DFT results

| crystal | symmetry | system | theory | remark | result |
|---|---|---|---|---|---|
| ScBN2 | P3m1 | - | SCAN | - | reciprocal of the direction-averaged inverse hole effective mass 1.171 m_e |
| B2PN | P-4m2 | - | PBEsol | doubtful: the gap is so narrow that the bands may be inverted | reciprocal of the direction-averaged inverse hole effective mass 0.244 m_e |
| Al3 As2 Ga1 Sb2 | Cmm2 | - | LDA | - | reciprocal of the direction-averaged inverse hole effective mass 0.179 m_e |
| Hf1 O6 Pb2 Sn1 | I4mm | - | SCAN | - | reciprocal of the direction-averaged inverse hole effective mass 0.692 m_e |
| Ni3 Pd3 Rb4 S8 | C2 | - | r2SCAN+rVV10 | - | reciprocal of the direction-averaged inverse hole effective mass 2.461 m_e |
| Ga1 Li1 Mo2 O8 | P-1 | -3.6% biaxial strain in the (010) plane | PBEsol | doubtful: two programs disagree under PBEsol | reciprocal of the direction-averaged inverse hole effective mass 5.064 m_e |
| Y3Sc2InN6 | P3m1 | +0.5% biaxial strain in the (0001) plane | PBE | - | reciprocal of the direction-averaged inverse hole effective mass 0.591 m_e; strain energy 0.732 meV per atom; half-trace of the in-plane stress tensor (compression negative) 1.891 GPa |
| Sr2TiN2F2 | I4/mmm | - | PBE | doubtful: the gap is so narrow that the bands may be inverted | reciprocal of the direction-averaged inverse hole effective mass 0.880 m_e |